Q: What does PBE give for V5Mo3MnSn [Cm, monoclinic]?
A: The density is 8.21 g/cc, the energy above the lowest-energy combination of other phases is 45 meV/atom, the cohesive energy E_c is 5.37 eV atom⁻¹ and the total density of states (TDOS) at E_F is 0.65 per eV per atom.

Q: What does r²SCAN give for Mn10Fe10B19 [P1, triclinic]?
A: The density is 6.67 g/cc, the energy above the lowest-energy combination of other phases is 30 meV/atom, the cohesive energy E_c is 5.39 eV atom⁻¹ and the total density of states (TDOS) at E_F is 0.42 per eV per atom.

Task: estimate the PBE result for Y2Ti5AlGe2 [I4/mmm].
Answer: density 5.08 g/cc, energy above the lowest-energy combination of other phases 25 meV/atom, cohesive energy E_c 5.09 eV atom⁻¹ and total density of states (TDOS) at E_F 1.34 per eV per atom

Task: estimate the r²SCAN result for Li2Ag2Sn [R3m, rhombohedral].
Answer: density 6.60 g/cc, cohesive energy E_c 2.67 eV atom⁻¹ and total density of states (TDOS) at E_F 0.242 per eV per atom

Task: estimate the r2SCAN+U result for Cr3O2 [C2/m, monoclinic].
Answer: density 5.06 g/cc and total density of states (TDOS) at E_F 0.136 per eV per atom

Q: What does r2SCAN+rVV10 give for pyrite-type PtBi2?
A: The density is 13.34 g/cc, the energy above the lowest-energy combination of other phases is 7 meV/atom, the cohesive energy E_c is 4.01 eV atom⁻¹ and the total density of states (TDOS) at E_F is 0.27 per eV per atom.
Experiment gives it a density of 13.526 g/cm³ (pyrite, 298 K).

Q: What does r2SCAN+rVV10 give for rutile-type RuO2?
A: The density is 7.08 g/cc, the energy above the lowest-energy combination of other phases is -207 meV/atom, the cohesive energy E_c is 5.37 eV atom⁻¹ and the total density of states (TDOS) at E_F is 0.38 per eV per atom.
Measurements on RuO2 (P42/mnm) find a density of 7.05 g/cm³ (tetragonal, 298 K) and a cohesive energy of 5.02 eV per atom (heats of formation).

Task: estimate the PBE result for HfOS [P4/nmm, tetragonal].
Answer: density 9.17 g/cc and cohesive energy E_c 6.66 eV atom⁻¹

Task: estimate the PBE result for Ca2PH [R-3m].
Answer: density 2.10 g/cc and cohesive energy E_c 3.22 eV atom⁻¹

Task: estimate the PBE result for Rb2CO3 [P63/mcm].
Answer: density 3.54 g/cc, energy above the lowest-energy combination of other phases 73 meV/atom and cohesive energy E_c 4.80 eV atom⁻¹
In experiments on Rb2CO3 (P21/c), the density is 3.545 g/cm³.

Task: estimate the r²SCAN result for LiMgPtP [F-43m].
Answer: density 7.52 g/cc, cohesive energy E_c 3.70 eV atom⁻¹ and total density of states (TDOS) at E_F 0.097 per eV per atom

Task: estimate the r²SCAN result for CaRu2Ge2 [I4/mmm, tetragonal].
Answer: density 7.13 g/cc, energy above the lowest-energy combination of other phases -78 meV/atom, cohesive energy E_c 5.05 eV atom⁻¹ and total density of states (TDOS) at E_F 0.38 per eV per atom

Q: What does r²SCAN give for Rb3LiS2 [Ibam]?
A: The density is 2.53 g/cc, the energy above the lowest-energy combination of other phases is 109 meV/atom and the cohesive energy E_c is 2.81 eV atom⁻¹.

Task: estimate the r²SCAN result for Ba2LuWO6 [Fm-3m, cubic].
Answer: density 8.34 g/cc, energy above the lowest-energy combination of other phases 14 meV/atom and cohesive energy E_c 6.45 eV atom⁻¹

Q: What does r²SCAN give for tetragonal BaO2?
A: The density is 5.65 g/cc and the cohesive energy E_c is 4.66 eV atom⁻¹.
Experiment gives BaO2 (I4/mmm) a density of 5.43 g/cm³ (tetragonal).

Task: estimate the r²SCAN result for RbZn4P3 [P4/mmm].
Answer: density 4.43 g/cc, energy above the lowest-energy combination of other phases -19 meV/atom and cohesive energy E_c 2.51 eV atom⁻¹

Task: estimate the PBE result for Gd2ZnS4 [P21].
Answer: density 5.46 g/cc and cohesive energy E_c 4.59 eV atom⁻¹

Task: estimate the r2SCAN+rVV10 result for Sc2ClF5 [Amm2, orthorhombic].
Answer: density 2.31 g/cc, energy above the lowest-energy combination of other phases 36 meV/atom and cohesive energy E_c 5.72 eV atom⁻¹

Task: estimate the r²SCAN result for PdBrF [P3m1, trigonal].
Answer: density 5.43 g/cc, energy above the lowest-energy combination of other phases 21 meV/atom and cohesive energy E_c 3.00 eV atom⁻¹

Q: What does r²SCAN give for V2CrB2P2 [P63/mmc, hexagonal]?
A: The density is 5.39 g/cc, the energy above the lowest-energy combination of other phases is 53 meV/atom, the cohesive energy E_c is 5.28 eV atom⁻¹ and the total density of states (TDOS) at E_F is 0.53 per eV per atom.

Task: estimate the r2SCAN+U+rVV10 result for GeO2 [P-3m1, trigonal].
Answer: density 5.38 g/cc
In the lab, GeO2 (rutile structure, P42/mnm) shows a density of 6.279 g/cm³ (298 K).

Q: What does r2SCAN+U give for Fe15Si8O32 [C2/m, monoclinic]?
A: The density is 4.72 g/cc and the energy above the lowest-energy combination of other phases is 30 meV/atom.

Q: What does r2SCAN+rVV10 give for RbLaO2 [R-3m, rhombohedral]?
A: The density is 5.46 g/cc, the energy above the lowest-energy combination of other phases is -106 meV/atom and the cohesive energy E_c is 5.57 eV atom⁻¹.

Q: What does r2SCAN+U give for CsCrO2 [Pna21]?
A: The density is 4.84 g/cc and the energy above the lowest-energy combination of other phases is 167 meV/atom.